First-principles data

an oxygen vacancy with S added, close to the interface between SiO2 and Si(001) (model 2) (located in Si, interface 1 at a distance of 0.8 Å) was studied in DFT (r2SCAN) (remark: one site in one model; shallow levels aren't counted), where its stable charge across the gap of Si equals 0.00 e.
Si on Hf's site near the interface of HfO2/SiO2 on Si(001) (within amorphous SiO2, 0.1 Å from interface 3 (second SiO2/HfO2 boundary), 7 O neighbours at the site) was studied in DFT (r2SCAN) (remark: one site in one model; shallow levels aren't counted; includes a wider rearrangement of the stack), where its stable charge across the gap of Si equals 0.00 e.